{"compound": "Ti4AuC2Sb", "space_group": "P-6m2", "method": "DFT-r2SCAN", "electronic density of states at the Fermi level N(E_F) [per eV per atom]": 0.55}
{"compound": "Y2NiGe6", "space_group": "No. 38", "method": "DFT-r2SCAN", "electronic density of states at the Fermi level N(E_F) [per eV per atom]": 0.22}
{"compound": "Zr12PtIn3", "space_group": "No. 123", "method": "DFT-r2SCAN", "electronic density of states at the Fermi level N(E_F) [per eV per atom]": 1.01}
{"compound": "BaRuAl3", "space_group": "Pm-3m", "method": "DFT-r2SCAN", "electronic density of states at the Fermi level N(E_F) [per eV per atom]": 0.37}
{"compound": "Zr4FeRh3", "space_group": "No. 123", "method": "DFT-r2SCAN", "electronic density of states at the Fermi level N(E_F) [per eV per atom]": 0.66}
{"compound": "YFe2Si2B", "space_group": "No. 123", "method": "DFT-r2SCAN", "electronic density of states at the Fermi level N(E_F) [per eV per atom]": 0.36}
{"compound": "Fe2RhPt8", "space_group": "C2/m", "method": "DFT-r2SCAN", "electronic density of states at the Fermi level N(E_F) [per eV per atom]": 0.87}
{"compound": "Fe2Sn3", "space_group": "No. 116", "method": "DFT-r2SCAN", "electronic density of states at the Fermi level N(E_F) [per eV per atom]": 0.089}
{"compound": "Ba2Cu4SnGe3", "space_group": "No. 115", "method": "DFT-r2SCAN", "electronic density of states at the Fermi level N(E_F) [per eV per atom]": 0.45}
{"compound": "Zr3Ni2IrAl3", "space_group": "No. 189", "method": "DFT-r2SCAN", "electronic density of states at the Fermi level N(E_F) [per eV per atom]": 0.65}
{"compound": "Ta5Al", "space_group": "Cmmm", "method": "DFT-r2SCAN", "electronic density of states at the Fermi level N(E_F) [per eV per atom]": 0.93}
{"compound": "ScZn11", "space_group": "No. 141", "method": "DFT-r2SCAN", "electronic density of states at the Fermi level N(E_F) [per eV per atom]": 0.22}
{"compound": "Y6InAl", "space_group": "No. 123", "method": "DFT-r2SCAN", "electronic density of states at the Fermi level N(E_F) [per eV per atom]": 0.72}
{"compound": "Ta6PtAl", "space_group": "Pm-3", "method": "DFT-r2SCAN", "electronic density of states at the Fermi level N(E_F) [per eV per atom]": 1.06}
{"compound": "Mg2Zr2Ir3", "space_group": "No. 166", "method": "DFT-r2SCAN", "electronic density of states at the Fermi level N(E_F) [per eV per atom]": 0.49}
{"compound": "Ba6Zn2Al", "space_group": "Immm", "method": "DFT-r2SCAN", "electronic density of states at the Fermi level N(E_F) [per eV per atom]": 0.82}